Calculated properties

With HSE, we obtain for S<sub>O</sub> (next to 1 Mg and 3 Ti) in pseudobrookite-type magnesium dititanate (1-in-30 replacement) a ΔE<sub>sub</sub> of 4.79 eV. Calculations on In substituting for Sn in Sn2Si3C2Ge3 [C2] (1 in 6) with r²SCAN yield a ΔE<sub>sub</sub> of 0.27 eV. Calculations on Bi<sub>S</sub> (site 3 of 3) in mohite (dicopper tin trisulfide) (1-in-18 replacement) with GGA-PBEsol (remark: doubtful: it includes the strain energy of another functional's geometry) yield a ΔE<sub>sub</sub> of 1.94 eV. Calculations on Bi<sub>Te</sub> (next to 4 Cd) in monoclinic PbCd<sub>3</sub>Se<sub>2</sub>Te<sub>2</sub> [Cm] (1-in-8 replacement) with HSE yield a ΔE<sub>sub</sub> of 2.01 eV. Calculations on In<sub>Te</sub> in trigonal tellurium [P3<sub>1</sub>21] (1-in-27 replacement) with r²SCAN yield a ΔE<sub>sub</sub> of 0.07 eV. With MACE-MPA-0 (machine-learned potential), we obtain for P<sub>Ti</sub> in Ruddlesden–Popper Sr<sub>3</sub>Ti<sub>2</sub>O<sub>7</sub> [I4/mmm] (1-in-8 replacement) a ΔE<sub>sub</sub> of 3.68 eV. With N12, we obtain for P<sub>Te</sub> (next to 4 Hg) in tetragonal Hg<sub>2</sub>ZnTe<sub>3</sub> [I-4m2] (1-in-15 replacement) a ΔE<sub>sub</sub> of 1.17 eV. With r²SCAN, we obtain for Ag<sub>Ni</sub> in tetragonal Ir<sub>2</sub>CoNiAl<sub>4</sub> [P4/mmm] (1-in-4 replacement) a ΔE<sub>sub</sub> of 1.53 eV.